r²SCAN predicts that an O atom (bonded to 2 In and 2 Ga; to 2 In and 1 Ga without the defect; 2.66 Å from the defect) at an O vacancy holding one H (charge -1; as H on metal; the missing O was bonded to 2 In, 1 Ga and 1 Zn; nearest metals In at 1.9 Å, Ga at 1.9 Å, Zn at 2.0 Å, In at 2.7 Å and Ga at 3.6 Å) in amorphous phase of InGaZnO₄ (270 K/ps quench) (remark: not checked against measurements; a learned potential made the glass; it may ionize in a larger cell; metals trap two of the electrons, and in HSE06 such forms are almost never as stable as charge +1; without the cell's charged background, about 0.2 eV higher per unit of positive charge; with the core hole its sign may differ) has an initial-state O 1s core-level binding energy shift relative to the O average in the defect-free film of 0.64 eV and an initial-state O 1s core-level binding energy shift relative to the same atom in the defect-free structure of 0.17 eV.